Computed values

With r2SCAN, we obtain for CoRh5Sc4Sn4 (No. 6) an average nearest-neighbor distance around Rh (CN = 11) of 2.853 Å and an average nearest-neighbor distance around Co (CN = 11) of 2.800 Å.